DFT results

1. pristine (100) surface of TiN, reaction [C4H9S]* + Mo(MeCp)(CO)2(NO) → [C4H9S]Mo(MeCp)(CO)(NO)* + CO (Mo(MeCp)(CO)2(NO) = dicarbonyl(methylcyclopentadienyl)(nitrosyl)molybdenum) at a full inhibitor layer of butanethiol (bound by BuSH → C4H9S* + ½ H2; 5.6 per nm²), slab cell with a surface area of 1.78 nm²: rev-vdW-DF2//r2SCAN+rVV10 (remark: not checked against measurements; from a constrained structure, not a true saddle; the reference layer relaxed to a lower form) energy barrier with respect to the adsorbed state 4.68 eV
2. β-Si3N4(0001) with 6.0 OH and 6.0 NH per nm², carrying the product of O-H* + Ru(cymene)(chd) → O-Ru(cymene)(chd·H)*, reaction Ru(cymene)(chd·H)* + H2 → RuH(cymene)(chd·H)* + H* (with that H on an atom that held the fragment), slab cell with a surface area of 1.50 nm²: rev-vdW-DF2//r2SCAN+rVV10 (remark: not checked against measurements; a lower path may exist; the slab has a lower form) energy barrier with respect to the adsorbed state 1.10 eV, apparent barrier (transition state vs. separated reactants) 1.00 eV
3. a-HfO2 with an OH site density of 6.7 sites/nm², reaction O-[C4H12NSi]* + Hf(OiPr)4 → O-Hf(OiPr)3* + [C4H12NSi]OiPr (Hf(OiPr)4 = tetraisopropoxohafnium) at a full inhibitor layer of bis(dimethylamino)dimethylsilane (bound by SiMe2(NMe2)2 + H* → SiC4H12N* + C2H7N; 1.7 per nm²), less one molecule per cell,, slab cell with a surface area of 1.19 nm²: HSE06-D3(BJ)//r2SCAN+rVV10 (remark: not checked against measurements; crowded by its periodic images; one patch of a glass that a learned potential made) energy barrier with respect to the adsorbed state 1.61 eV
4. amorphous WO3 with 4.1 OH per nm² (a model of tungsten's native oxide), carrying the product of O-H* + Ru(EtCp)(dmpd) → O-Ru(EtCp)* + Hdmpd, reaction Ru(EtCp)* + H2 → RuH(EtCp)* + H* (with that H on an atom that held the fragment), slab cell with a surface area of 1.46 nm²: HSE06-D3(BJ)//r2SCAN+rVV10 (remark: not checked against measurements; its electronic state is in doubt; one patch of a glass that a learned potential made; the adsorbed and transition states count from slightly different forms of the surface; the precursor's own reaction is doubtful; the reference surface relaxed to a lower form) energy barrier with respect to the adsorbed state 1.46 eV
5. H-terminated Si(110) (one H per top-layer Si atom), reaction RuCp2 → Ru(C5H5)* + C5H5* (opening one of the surface's Si-Si bonds; RuCp2 = bis(cyclopentadienyl)ruthenium), slab cell with a surface area of 1.25 nm²: HSE06-D3(BJ)//r2SCAN+rVV10 (remark: r2SCAN+rVV10 missed its lab check on barriers; from a constrained structure, not a true saddle) energy barrier with respect to the adsorbed state 3.41 eV, apparent barrier (transition state vs. separated reactants) 2.89 eV
6. clean distorted cubic-phase TaN(100), reaction Hf(OiPr)4 → Hf(OiPr)3* + OiPr* (Hf(OiPr)4 = tetraisopropoxohafnium), slab cell with a surface area of 1.54 nm²: RPBE//r2SCAN+rVV10 (remark: r2SCAN+rVV10 missed its lab check on barriers; a structure isn't fully relaxed; its electronic state is in doubt; the ideal slab's distortion is peculiar to this cell) energy barrier with respect to the adsorbed state 1.35 eV, apparent barrier (transition state vs. separated reactants) 0.78 eV
7. bare Ru(0001), reaction C6H9* + H2O → BuCCH + OH* at a full inhibitor layer of 1-hexyne (bound by BuCCH → C6H9* + ½ H2; 6.3 per nm²), 1.57 nm² cell: RPBE//r2SCAN+rVV10 (remark: r2SCAN+rVV10 missed its lab check on layers' densities and losses; a higher saddle may lie on the way; a lower path may exist) energy barrier with respect to the adsorbed state 2.01 eV, apparent barrier (transition state vs. separated reactants) 2.12 eV
8. dehydrated amorphous SiO2 with 1.4 free OH groups per nm² and strained, exposed Si atoms, reaction [C6H5N]H* + Ru(EtCp)2 → [C6H5N]Ru(EtCp)* + EtCpH (Ru(EtCp)2 = bis(ethylcyclopentadienyl)ruthenium) at a full inhibitor layer of aniline (bound by aniline → C6H6N* + H*; 1.4 per nm²), less one molecule per cell,, slab cell with a surface area of 1.45 nm²: rev-vdW-DF2//r2SCAN+rVV10 (remark: not checked against measurements; crowded by its periodic images; one patch of a glass that a learned potential made; the slab has a lower form) energy barrier with respect to the adsorbed state 2.82 eV
9. amorphous Ta2O5 with 4.7 OH per nm², carrying the product of O-H* + Ru(acac)2(CO)2 → O-Ru(acac)(CO)2* + Hacac, reaction Ru(acac)(CO)2* + H2 → RuH(CO)2* + Hacac, slab cell with a surface area of 1.27 nm²: optB88-vdW//r2SCAN+rVV10 (remark: not checked against measurements; a lower path may exist; one patch of a glass that a learned potential made; the precursor's own reaction is doubtful; the reference surface relaxed to a lower form; the slab has a lower form) energy barrier with respect to the adsorbed state 1.73 eV, apparent barrier (transition state vs. separated reactants) 1.62 eV